First-principles data

* FeNi₂S₄ (space group C2/m, No. 12): WC (remark: doubtful: it includes the strain energy of another functional's geometry) enthalpy of formation -0.44 eV atom⁻¹